Calculated properties

When germanium-doped InAs (F-43m) with a dopant concentration of 2.8×10²⁰ atoms/cm³ (1.56% of the arsenic replaced) (ordered neutral dopants, r2SCAN+rVV10 lattice parameters of the pristine host, spin-orbit coupling neglected) is calculated with TASK on r²SCAN geometries (remark: the same calculation in HSE06 missed its lab check), the increase in the optical gap ΔE_g,opt is 0.196 eV, the hole Drude effective mass is 0.479 m_0 and the Drude plasma frequency is 0.894 eV. When NH2 adsorbed on Mo/N-terminated β-Mo2N(001) is calculated with rev-vdW-DF2 (remark: this method missed its lab check), the energy of formation from NH3(g) and H2(g) is -1.06 eV. We ran PBE0-D3(BJ) on r²SCAN+rVV10 geometries on the reaction Mg-O + H2O → Mg-OH + H-O of one molecule with one Mg-O bond in amorphous CaMgSi2O6 (at one 2.01 Å bond picked as typical, with the attacked Mg bonded to 6 O, and the leaving O to 1 Si, 2 Mg and 1 Ca at angles of 100°, 110° and 126° to the bond) (remark: barely checked against measurements; a learned potential made the glass; other bonds change too; probably about 0.2 eV too low, to judge by coupled cluster on molecules; the search is unsure in glasses with a metal; includes the molecule's move from another atom, where it may react more easily; the attacked bond doesn't fully break) and found that its E_act with respect to the molecule's most favorable state next to the bond is 0.98 eV. We ran RPBE ΔSCF on r²SCAN+rVV10 geometries on an O atom (in O3Ru; bonded to Ru, and to 3 Cu of the surface; one of 2 alike) of the adsorbed product of the step RuO4 → RuO3* + O* on bare Cu(111) slab (coverage = 1.14/nm2) (remark: not checked against measurements; the product may have lower forms) and found that its ΔE_B(O 1s) relative to Ru-bonded O in RuO4 gas with the surface's pre-adsorption work function added is -4.69 eV.